DFT results

Crystal	Space group	System	Functional	Remark	Result	experiment
Mo3Ti3C4Si2	P3m1	in the unit cell of Ti3Ta3C4Si2	r2SCAN	-	average DOS within approximately ±0.4 eV of the Fermi level 0.499 states/eV per atom	-
gallium monosulfide	-	two-dimensional structure, uniaxially strained in-plane by -0.8%, normal to a shortest lattice vector	PET-OMat-S (machine-learned potential)	without LO-TO splitting	highest-frequency Γ mode without LO–TO splitting 348 cm-1	-
BiSn5Cu3Au3	P3m1	-	PBEsol	-	average volume per atom 21 Å³ per atom	-
SnGe2Te3	Immm	-	WC	-	average volume per atom 28 Å³ per atom	-
Ni3TiGeSi3	Pm	-	MACE-MPA-0 (machine-learned potential)	without LO-TO splitting	highest-frequency Γ mode without LO–TO splitting 350 cm-1	-
zinc blende gallium monophosphide	-	-	GW (G0W0@PBE)	-	calculated smallest direct gap 2.337 eV	smallest direct gap = 2.9 eV
titanium orthosilicate	Cmmm	-	revPBE	-	electron effective mass m* 0.86 mₑ	-
ZrTi7Si8	Pmmm	-	MACE-MPA-0 (machine-learned potential)	-	average volume per atom 15 Å³ per atom	-
ordered SnS1.5Se0.5	P3m1	-	PBEsol+D3	doubtful	hole eff. mass (directional harmonic avg.) 0.609 mₑ	-
GaAl2BAs4	P-42m	(001) biaxial strain, ε = -1.2%	PBEsol	-	calculated smallest direct gap 1.110 eV	-
InY2N3	P-3m1	-	PBE	without LO-TO splitting	highest-frequency Γ mode without LO–TO splitting 548 cm-1	-
SnSSe	P3m1	P3m1 order with 40% unlike pairs	PBEsol+D3(BJ)	doubtful: it includes the strain energy of another functional's geometry	formation energy from the elements -0.5 eV/atom	-
Hf5Ge3	P63/mcm	-	PBE	-	average DOS within approximately ±0.4 eV of the Fermi level 0.518 states/eV per atom	-
T′-PdLa2O4	-	-	r2SCAN	doubtful	average DOS within approximately ±0.2 eV of the Fermi level 0.257 states/eV per atom	-
Zr2SrBaO6	P4/mmm	-	r2SCAN	doubtful: it includes the strain energy of another functional's geometry	formation energy from the elements -3.6 eV/atom	-
Ag7CuO4	R-3m	-	r2SCAN	-	average volume per atom 17 Å³ per atom	-
ordered Ge0.5Si0.5C	R3m	(11-20) biaxial strain, ε = +1%	optB88-vdW	-	strain energy 3.339 meV atom⁻¹; average of the two in-plane principal stresses (tension taken as positive) 4.637 GPa	-
InAg	Pm	(001) biaxial strain, ε = -1.6%	SevenNet-l3i5 (machine-learned potential)	-	average volume per atom 22 Å³ per atom	-
HgMg5O6	P2/m	-	PBEsol	-	calculated VBM–CBM gap 1.4 eV	-
ordered Sc0.875In0.125N	C2/m	-	PET-OMAD-S (machine-learned potential)	-	lowest zone-centre optic mode frequency (negative when imaginary) 142.7 cm-1	-
ordered Ga1.5Al0.5O3	Cm	+2% uniaxial deformation along [010]	PBEsol	-	cell length a 12.03 Å; cell length b 3.066 Å; unit-cell edge length c 5.777 Å; density 5.338 g/cm³; avg. NN distance rNN 1.858 Å; shortest Ga–X distance (X in the first shell) 1.834 Å	-
barium metatitanate	Pm-3m	in the unit cell of PbTiO3	LDA	-	bulk modulus B 238 GPa	unstrained BaTiO3 (cubic perovskite, Pm-3m): bulk modulus = 200 GPa
germanium carbide	Pm	+1% uniaxial deformation along [100]	PBE	-	average DOS within approximately ±0.4 eV of the Fermi level 0.241 states/eV per atom; strain energy 0.655 meV atom⁻¹; stress along the uniaxial loading direction (positive for tension) 1.856 GPa	-
LaYAl2O6	Imm2	-	PBE	-	cell length a 5.341 Å; cell length b 7.552 Å; unit-cell edge length c 5.358 Å; density 5.805 g/cm³; avg. NN distance rNN 1.998 Å; shortest O–X distance (X in the first shell) 1.911 Å	-